Si diffusion along the Σ13 (510)[001] symmetric tilt grain boundary in fcc Al
functional: DFT (PBEsol)
remark: the same calculation in r2SCAN missed its lab check
E_segr vs the solute in its ground-state site in bulk Al (<0 = bound): -0.34 eV